Computed values

With HISS, we obtain for a near-interface O vacancy with N incorporated in an amorphous Al2O3/bixbyite In2O3(001) stack (5.2 Å deep in a-Al2O3, measured from interface 1) (remark: one site in one model; shallow levels aren't counted; the passivant doesn't stay bonded at the defect; includes a wider rearrangement of the stack) a thermodynamically stable charge state q at EF = Ev of bixbyite In2O3 of 4 e and a stable defect charge at EF − E_VBM = Eg in bixbyite In2O3 of -1 e.